Computed values

* polar orthorhombic (Pca21) Hf0.5Zr0.5O2 with Gd on 6.25% of the cation sites and compensating vacancies on 1.56% of the O sites, (001) film at -2% biaxial strain, one quasi-random Hf15Zr15Gd2O63 cell, uniform polarization reversal with oxygen crossing the cation planes, through Pbcm: LDA (remark: not checked against measurements) end-point energy difference of the switching path (final minus initial) at fixed dopant arrangement 2.5 meV per formula unit, half the switched polarization along c 66.5 μC/cm²
* amorphous In-Zn mixed oxide with a molar In-to-Zn ratio of 1:2, Zn atom (neighbours O at 1.96, 1.99, 2.01 and 2.09 Å; nearest metal Zn at 3.03 Å), defect-free, quenched sample 1: LAK ΔSCF on r2SCAN geometries (remark: not checked against measurements; a learned potential made the glass) zinc 2p core-level binding energy minus its mean value in the film without defects 0.07 eV
* aqueous Si-N bond scission in Si(NHSiH3)2(NH2)-NHSiH3 (a cluster representing silicon nitride) by HF in the presence of H3O⁺, 3 further explicit waters, etchant at 1 mol/L, its parts already together, associative path: ωB97M-V/C-PCM//B3LYP-D4 (remark: this method missed its lab check; in ωB97M-V/SMD it lies below a neighboring minimum, so is no barrier from that side) relative free energy of the second transition structure (H transfer) at 25 °C, with the sum of the isolated reactants set to zero -58.9 kJ mol⁻¹
* GaAs, Al interstitial defect (Al_i), charge +1, no free-carrier scattering: HSE06 (partly with r2SCAN force constants) + T-matrix and Boltzmann transport (remark: the same calculation in r2SCAN missed its lab check on dopants that give free carriers; the defect's scattering is probably a little low) defect density required to reduce the lattice thermal conductivity by 10% at 300 K 7.4e+18 cm^-3, defect density required to reduce the lattice thermal conductivity by 50% at 300 K 1.3e+20 cm^-3